Computed values

When Y2AlSi2 (space group Immm) is calculated with r2SCAN meta-GGA, the 1D u_rms(Y) at 0 K is 0.037 angstrom, the 1D u_rms(Al) at 0 K is 0.055 angstrom and the 1D u_rms(Si) at 0 K is 0.050 angstrom.